Calculations on H-phase Ti2AlN (10-10)/cubic GaSb (110) with r2SCAN+rVV10 (remark: this method failed a lab check: work of separation) yield a work of separation of 1.11 J m⁻².

Calculations on cubic GaP (111)B/rhombohedral Ca2PI (0001) with r2SCAN+rVV10 yield a work of separation of 0.116 J m⁻², a shortest interatomic distance across the interface of 2.54 Å and an interface dipole of -0.262 eV.